| Compound | Symmetry | Case | Theory | Result |
|---|---|---|---|---|
| InAl4P5 | R3m | +1% biaxial strain in the (0001) plane | HSE | calculated band gap 1.9 eV |
| Ir2RhZn | Pmm2 | - | r²SCAN+SOC | volume 14 Å³ per atom |